DFT results

gas-phase dissociative ionization e⁻ + SiCpH2 → SiCpH + H⁺ + 2 e⁻; CCSD(T)//ωB97X-D3(BJ) (remark: not checked against measurements); thermochemical threshold E_th(0 K) 15.82 eV
gas-phase dissociative electron attachment e⁻ + Sn(CH2tBu)Cl3 → Sn(CH2tBu)Cl2 + Cl⁻; ωB97M-V//ωB97X-D3(BJ) (remark: not checked against measurements); thermochemical threshold E_th(0 K) 0.19 eV
gas-phase dissociative ionization e⁻ + InMe2(SMe) → InMe(SMe)⁺ + CH3 + 2 e⁻; r2SCAN-D4//ωB97X-D3(BJ) (remark: not checked against measurements); thermochemical threshold E_th(0 K) 8.78 eV
gas-phase dissociative electron attachment e⁻ + Si(SiMe3)Cl2 → Si(SiMe3)Cl + Cl⁻; ωB97M-V//ωB97X-D3(BJ) (remark: not checked against measurements); thermochemical threshold E_th(0 K) 0.09 eV
the gas-phase dissociative ionization e⁻ + Hf(OEt) → Hf⁺ + OEt + 2 e⁻; CCSD(T)//ωB97X-D3(BJ) (remark: not checked against measurements; an atom's spin-orbit lowering may be too small; a structure keeps a stray imaginary mode); thermochemical threshold E_th(0 K) 11.77 eV
the gas-phase ion-pair formation e⁻ + SiClI2 → SiI2⁺ + Cl⁻ + e⁻; B2GP-PLYP-D3(BJ)//ωB97X-D3(BJ) (remark: not checked against measurements); thermochemical threshold E_th(0 K) 8.03 eV
gas-phase dissociative ionization e⁻ + MoO(Me-amd)2 → MoO(Me-amd) + Me-amd⁺ (rearranged) + 2 e⁻, Me-amd: N,N'-dimethylacetamidinato; PBE0-D3(BJ)//ωB97X-D3(BJ) (remark: not checked against measurements); thermochemical threshold E_th(0 K) 12.69 eV
gas-phase dissociative electron attachment e⁻ + As(OMe) → As + OCH3⁻; r2SCAN-D4//ωB97X-D3(BJ) (remark: not checked against measurements); thermochemical threshold E_th(0 K) 1.26 eV
gas-phase dissociative electron attachment e⁻ + Zr(OEt)4 → Zr(OEt)3⁻ + OEt; ωB97M-V//ωB97X-D3(BJ) (remark: not checked against measurements; a structure keeps a stray imaginary mode); thermochemical threshold E_th(0 K) 4.55 eV
gas-phase ion-pair formation e⁻ + Nb(NEt2) → Nb⁻ + NEt2⁺ (rearranged) + e⁻; PBE0-D3(BJ)//ωB97X-D3(BJ) (remark: not checked against measurements; an atom's spin-orbit lowering may be too small); thermochemical threshold E_th(0 K) 8.00 eV
electron-attachment-induced dissociation of gaseous SeI into Se⁻ and a neutral iodine atom; ωB97M-V//ωB97X-D3(BJ) (remark: not checked against measurements); thermochemical threshold E_th(0 K) -0.12 eV
dissociative ionization of gaseous AlH(OH₂) into Al(OH₂) + H⁺ + 2 e⁻ by electron impact; PBE0-D3(BJ)//ωB97X-D3(BJ) (remark: not checked against measurements; a structure keeps a stray imaginary mode); thermochemical threshold E_th(0 K) 16.55 eV
the gas-phase dissociative electron attachment e⁻ + MoF(NH2) → Mo(NH2) + F⁻; CCSD(T)//ωB97X-D3(BJ) (remark: not checked against measurements; a structure keeps a stray imaginary mode); thermochemical threshold E_th(0 K) 2.28 eV
PBr₃⁻ formation by electron attachment to gas-phase POBr₃ with loss of a neutral oxygen atom; ωB97M-V//ωB97X-D3(BJ) (remark: not checked against measurements); thermochemical threshold E_th(0 K) 3.42 eV
dissociative ionization of gaseous ZrH₂F into ZrH₂ + F⁺ + 2 e⁻ by electron impact; B2GP-PLYP-D3(BJ)//ωB97X-D3(BJ) (remark: not checked against measurements); thermochemical threshold E_th(0 K) 24.31 eV
gas-phase dissociative electron attachment e⁻ + MoCl2(NCMe)2 → MoCl(NCMe)2⁻ (rearranged) + Cl, NCMe: acetonitrile; PBE0-D3(BJ)//ωB97X-D3(BJ) (remark: not checked against measurements); thermochemical threshold E_th(0 K) 2.23 eV
gas-phase DEA reaction CH₂FCH₂ + e⁻ → C₂H₃F + H⁻, parent molecule: 2-fluoroethyl radical; ωB97M-V//ωB97X-D3(BJ) (remark: not checked against measurements); thermochemical threshold E_th(0 K) 0.60 eV
the gas-phase ion-pair formation e⁻ + Ir(SiH3)(CO)4 → Ir(CO)4⁻ + SiH3⁺ + e⁻; r2SCAN-D4//ωB97X-D3(BJ) (remark: not checked against measurements); thermochemical threshold E_th(0 K) 8.01 eV
gas-phase DEA reaction e⁻ + AgI → Ag + I⁻; B2GP-PLYP-D3(BJ)//ωB97X-D3(BJ) (remark: not checked against measurements); thermochemical threshold E_th(0 K) -0.54 eV
the gas-phase dissociative ionization e⁻ + SiCpF → SiF⁺ + Cp + 2 e⁻; ωB97M-V//ωB97X-D3(BJ) (remark: not checked against measurements); thermochemical threshold E_th(0 K) 10.51 eV
gas-phase dissociative ionization e⁻ + Si(CH2Ph)F3 → SiF3 + CH2Ph⁺ + 2 e⁻; ωB97M-V//ωB97X-D3(BJ) (remark: not checked against measurements); thermochemical threshold E_th(0 K) 11.00 eV
gas-phase DEA reaction MoH₃ + e⁻ → MoH₂ + H⁻; B2GP-PLYP-D3(BJ)//ωB97X-D3(BJ) (remark: not checked against measurements); thermochemical threshold E_th(0 K) 1.86 eV
dissociative ionization of gaseous SiOF(OH) into SiO(OH) + F⁺ + 2 e⁻ by electron impact; r2SCAN-D4//ωB97X-D3(BJ) (remark: not checked against measurements); thermochemical threshold E_th(0 K) 23.69 eV
the gas-phase dissociative electron attachment e⁻ + SiF(OEt) → Si(OEt) + F⁻; ωB97M-V//ωB97X-D3(BJ) (remark: not checked against measurements); thermochemical threshold E_th(0 K) 3.24 eV
gas-phase dissociative electron attachment e⁻ + AcOEt → OEt⁻ + CH3CO, parent molecule: ethyl acetate; B2GP-PLYP-D3(BJ)//ωB97X-D3(BJ) (remark: not checked against measurements); thermochemical threshold E_th(0 K) 2.54 eV
gas-phase dissociative ionization e⁻ + SnMe(OMe)2 → Sn(OMe)2⁺ (rearranged) + CH3 + 2 e⁻; ωB97M-V//ωB97X-D3(BJ) (remark: not checked against measurements); thermochemical threshold E_th(0 K) 9.13 eV
gas-phase EI fragmentation ScOCl + e⁻ → [ScCl]⁺ + O + 2e⁻; B2GP-PLYP-D3(BJ)//ωB97X-D3(BJ) (remark: not checked against measurements); thermochemical threshold E_th(0 K) 13.68 eV
gas-phase dissociative electron attachment e⁻ + Si(iPr)3 → Si(iPr)2 + iPr⁻; B2GP-PLYP-D3(BJ)//ωB97X-D3(BJ) (remark: not checked against measurements); thermochemical threshold E_th(0 K) 2.73 eV
IF⁻ formation by electron attachment to gas-phase IF₂ with loss of a neutral fluorine atom; ωB97M-V//ωB97X-D3(BJ) (remark: not checked against measurements); thermochemical threshold E_th(0 K) -0.09 eV
fragmentation of an isolated Co(SiH₃)(CO)₂ molecule into Co(SiH₃)(CO)⁻ and CO upon electron attachment; B2GP-PLYP-D3(BJ)//ωB97X-D3(BJ) (remark: not checked against measurements; a ground state's spin is unsure); thermochemical threshold E_th(0 K) 0.06 eV
gas-phase EI fragmentation WOCl₂ + e⁻ → [WOCl]⁺ + Cl + 2e⁻; r2SCAN-D4//ωB97X-D3(BJ) (remark: not checked against measurements; a ground state's spin is unsure); thermochemical threshold E_th(0 K) 13.20 eV
the gas-phase dissociative ionization e⁻ + NFCl2 → NFCl + Cl⁺ + 2 e⁻; r2SCAN-D4//ωB97X-D3(BJ) (remark: not checked against measurements); thermochemical threshold E_th(0 K) 14.43 eV